{"formula": "Ti5Mn4Cu", "sg": "P4/mmm, no. 123", "xc": "DFT (PBEsol)", "frequency of the lowest Γ-point optical mode (negative values denote imaginary frequencies) [cm-1]": 44.89}
{"formula": "Ta2W4Mo", "sg": "Cm, no. 8", "xc": "DFT (PBEsol)", "density of states within about 0.4 eV of the Fermi energy [states/eV per atom]": 0.440}
{"formula": "Rb5AgAs2 (11-20)", "sg": "R-3m, no. 166", "case": "d_slab = 8.9 Å", "xc": "HSE06 hybrid DFT", "specific surface energy [J m⁻²]": 0.3}
{"formula": "WTa5Nb", "sg": "Cm, no. 8", "xc": "PET-MAD-S 1.6 (machine-learned potential)", "B_0 [GPa]": 141}